Simulation summary

We ran r2SCAN+rVV10 on C10H7P3 in P-1 and found that its harmonic average of the effective mass of holes over crystal directions is 2.751 m_0.